Computed values

Formula & Space group & Functional & Bulk modulus [GPa] \\
\hline
Pd₃RhSi₄ & Pm & r²SCAN & 176 \\
AsBaSe₃ & P2₁/c & r2SCAN+rVV10 & 28 \\
LiPd & P6̄m2 & r²SCAN & 88 \\
MoO₁₂Te₃Y₂ & Pnma & r2SCAN+rVV10 & 66 \\